DFT results

| Compound | Space group | Method | Remark | Mixing energy relative to TiAg2Al and TiNi2Al in the Fm-3m structure [meV per atom] |
|---|---|---|---|---|
| Ti4Ni5Ag3Al4 | P-43m | vdW-DF2 | doubtful | 58.22 |